DFT results

CHCHCC adsorbed on the Si/Ti termination of Ti5Si3(0001); optB88-vdW//rev-vdW-DF2 (remark: the same calculation in rev-vdW-DF2 missed its lab check; the program warned about an electronic state); formation energy relative to CH4(g) and H2(g) 3.73 eV
O adatom on Mo(110) already carrying 1.8 CH2CHCHCH2 species/nm², slab area 1.12 × 10⁻¹⁴ cm² per cell; rev-vdW-DF2 (remark: this method missed its lab check on clean surfaces; the layer has a lower arrangement that the search missed); formation energy relative to H2O(g) and H2(g) -1.94 eV; adsorption energy relative to that on the clean surface (positive = destabilized) -0.11 eV
SiHCl2 on TaSi2(10-12) with Si termination and an Ta precoverage of 17.7 per nm², slab area 1.53 × 10⁻¹⁴ cm² per cell; rev-vdW-DF2 (remark: this method missed its lab check on clean surfaces; an adsorbed state may be short-lived; the layer has a lower arrangement that the search missed); formation energy taking HCl(g), SiH4(g) and H2(g) as reference states -4.03 eV
SiHCl2 adsorbed on Ni/Si-terminated NiSi(111) precovered with 1.9 (EtCp) per nm², slab area 1.54 × 10⁻¹⁴ cm² per cell; rev-vdW-DF2 (remark: this method missed its lab check on clean surfaces); formation energy taking HCl(g), SiH4(g) and H2(g) as reference states -2.78 eV
interstitial oxygen in amorphous gallium zinc oxide (Ga:Zn = 5:1), relative to (1/2)O2 with EF at the CB minimum, site whose relaxed q = 0 state is a peroxy group, bonds in Å: first O to Ga 1.98 and Zn 2.02, second O to Ga 1.89 and Zn 2.06; DFT (r2SCAN) (remark: a learned potential made the glass; not checked against measurements, and a related check on crystals missed; a single hole may be bound too weakly; one site in one model); defect formation energy E^f[X^q] for q = -1 -0.35 eV
SiH3SiH2SiH2 adsorbed on Ru/Si-terminated CsCl-type RuSi(110) precovered with 2.1 tmm per nm², 0.97 nm² cell, tmm: trimethylenemethane; optB88-vdW//rev-vdW-DF2 (remark: the same calculation in rev-vdW-DF2 missed its lab check on clean surfaces; the surface itself rearranges; an adsorbate has partly split); formation energy relative to SiH4(g) and H2(g) -3.10 eV; adsorption energy relative to that on the clean surface (positive = destabilized) -0.16 eV
CH3NC(CH2)N adsorbed on Al/Cu-terminated θ-CuAl2(101); optB88-vdW//rev-vdW-DF2 (remark: the same calculation in rev-vdW-DF2 missed its lab check); formation energy taking CH4(g), NH3(g) and H2(g) as reference states 2.42 eV
interstitial O near SiO2 on polar Al0.25Ga0.75N faces, 2.4 Å into the Al0.25Ga0.75N from interface 2, the N face, (000-1), of Al0.25Ga0.75N against SiO2, bonded to 2 Al + 2 Ga at charge +2, bonded to 2 Al + 1 Ga at charge -2, Fermi level at the VBM of Al0.25Ga0.75N, against O2 molecules; HISS (remark: one site in one model; includes a wider rearrangement of the stack; the defect moves or rebonds away from this site; not checked against measurements); E^f (q = +2) -3.53 eV
an O vacancy holding one H in amorphous In2O3 (in cells of 150 atoms), mean over sites, Fermi level at the conduction band minimum, against ½O2 and ½H2; hybrid DFT (HSE06) (remark: a learned potential made the glass; not checked against measurements; some of its traps are shallow in r2SCAN, and may ionise in a larger cell); defect formation energy E^f[X^q] for q = -1 5.03 eV
CHCHNH2 on the Al-terminated (100) surface of NiAl; r²SCAN+rVV10//rev-vdW-DF2 (remark: the same calculation in rev-vdW-DF2 missed its lab check); formation energy taking CH4(g), NH3(g) and H2(g) as reference states 0.67 eV
CH3O adsorbed on CO-precovered Ru(0001) with 5.9 CO per nm², slab area 1.02 × 10⁻¹⁴ cm² per cell; r²SCAN+rVV10//rev-vdW-DF2 (remark: the same calculation in rev-vdW-DF2 missed its lab check on clean surfaces); formation energy taking CH4(g), H2O(g) and H2(g) as reference states 0.21 eV; adsorption energy relative to that on the clean surface (positive = destabilized) -0.11 eV
atomic H adsorbed on Si-terminated CoSi2(111) precovered with 10.8 H per nm², 1.12 nm² cell; rev-vdW-DF2 (remark: this method missed its lab check on clean surfaces); E_form (ref. H2(g)) -0.29 eV; adsorption energy relative to that on the clean surface (positive = destabilized) 0.07 eV
CH2NCH adsorbed on Al-terminated Ni2Al3(10-11); rev-vdW-DF2 (remark: this method missed its lab check); formation energy taking CH4(g), NH3(g) and H2(g) as reference states 1.78 eV
atomic H adsorbed on Co/Si-terminated CoSi(100) precovered with 3.4 CO per nm², slab area 1.17 × 10⁻¹⁴ cm² per cell; RPBE//rev-vdW-DF2 (remark: the same calculation in rev-vdW-DF2 missed its lab check on clean surfaces); E_form (ref. H2(g)) -0.10 eV; adsorption energy relative to that on the clean surface (positive = destabilized) 0.02 eV
extra Na atom at an interstitial site near the SiO2/Si3N4 interface, 4.8 Å into the amorphous Si3N4 from interface 2, bonded to 1 H + 3 N at charge +1, Fermi level at the VBM of amorphous Si3N4, against bcc Na; hybrid DFT (HSE06) (remark: one site in one model; a hybrid's energy for a metal is a doubtful reference; not checked against measurements); E^f (q = +1) -3.62 eV
Hf(HCl)Cp(NH)Cl adsorbed on Hf/N-terminated HfN(100); r²SCAN+rVV10//rev-vdW-DF2 (remark: the same calculation in rev-vdW-DF2 missed its lab check; some starts fell apart, so it may be short-lived); formation energy (reference states: Hf(s), CH4(g), HCl(g), NH3(g), H2(g)) 0.05 eV
a Ga vacancy near the interface of Al2O3 on Ga-terminated GaAs(001), 3.2 Å into the GaAs from interface 1, the upper cation-terminated (001) face of GaAs against Al2O3, at a site bonded to 4 As, Fermi level at the VBM of GaAs, against α-Ga; DFT (r2SCAN) (remark: one site in one model; includes a wider rearrangement of the stack; not checked against measurements); E^f (q = -1) 3.21 eV
NiCl adsorbate on delta-Ni2Si(100) indexed with b < a < c, Ni termination, precovered with I at 5.7 nm⁻², slab area 1.05 × 10⁻¹⁴ cm² per cell; optB88-vdW//rev-vdW-DF2 (remark: the same calculation in rev-vdW-DF2 missed its lab check on clean surfaces); formation energy, ΔE_form, using solid Ni, HCl gas and H2 gas as references -1.45 eV; adsorption energy relative to that on the clean surface (positive = destabilized) -0.12 eV
N(CH3)2* on C-precovered Al-terminated γ-TiAl(110) (8.8 C per nm²), slab area 1.37 × 10⁻¹⁴ cm² per cell; r²SCAN+rVV10//rev-vdW-DF2 (remark: the same calculation in rev-vdW-DF2 missed its lab check on clean surfaces; the surface itself rearranges; the layer rearranges into a lower form than its reference; an adsorbed state may be short-lived; may include a further rebuilding of the surface; the layer is metastable; the slab's lower magnetic state isn't used); formation energy taking CH4(g), NH3(g) and H2(g) as reference states 0.00 eV; adsorption energy relative to that on the clean surface (positive = destabilized) -1.16 eV
interstitially incorporated N2 molecule in amorphous InGaZnO4 prepared by melt quenching at 270 K/ps, adjacent to a void, where the 0 charge state is an intact N2 molecule with one N coordinated to no cation and the other to In at 2.52 Å, EF at the conduction band edge, with respect to gaseous N2; DFT (r2SCAN) (remark: a learned potential made the glass; not checked against measurements; without dispersion; one site in one model); defect formation energy E^f[X^q] for q = 0 0.67 eV
CH2 adsorbed on CH2CHCH2-precovered Ir(111) with 2.9 CH2CHCH2 per nm², slab area 1.03 × 10⁻¹⁴ cm² per cell; rev-vdW-DF2 (remark: this method missed its lab check on clean surfaces); formation energy relative to CH4(g) and H2(g) 0.69 eV
Pt(PF3) adsorbed on Si-terminated PtSi(011) (axes b < a < c) precovered with 12.7 Pt per nm², slab area 1.58 × 10⁻¹⁴ cm² per cell; rev-vdW-DF2 (remark: this method missed its lab check on clean surfaces; the surface itself rearranges; the layer rearranges into a lower form than its reference; an adsorbed state may be short-lived; the layer is metastable); ΔE_form (ref. Pt(s), HF(g), PH3(g), H2(g)) -2.90 eV; adsorption energy relative to that on the clean surface (positive = destabilized) -0.13 eV
near-interface H interstitial in the o-HfO2(100)/a-SiO2 stack, 0.9 Å into the amorphous SiO2 from interface 1, bonded to 1 O at charge +1, bonded to 1 Si at charge -1, Fermi level at the VBM of orthorhombic HfO2, against H2 molecules; HISS (remark: one site in one model; not checked against measurements); E^f (q = +1) -4.43 eV; E^f (q = -1) 4.98 eV
interstitial H near the interface of SiO2 on Si(001), 0.6 Å into the amorphous SiO2 from interface 1, bonded to 2 Si at charge +1, bonded to 1 Si at charge -1, Fermi level at the VBM of Si, against H2 molecules; DFT (r2SCAN) (remark: one site in one model; not checked against measurements); E^f (q = -1) 1.81 eV